Simulation summary

| Formula | Symmetry | Case | Theory | Remark | Result |
|---|---|---|---|---|---|
| monoclinic Mn3FeB4 | Pc | - | PBEsol+DMFT | - | highest long-lived on-site d-electron moment in the paramagnetic (PM) phase 1.287 μB; largest instantaneous d-shell magnetic moment 2.220 μB; quasiparticle mass renormalisation 2.769 |
| triclinic NbMoS2Se2 | P-1 | V_Nb^{×} defect, 24-atom simulation cell | HSE06 | doubtful: the average over energy may be far from the value at the Fermi level itself, and can even change the other way | electronic DOS in a window of about ±0.4 eV centered on the Fermi energy 0.293 states/eV per atom |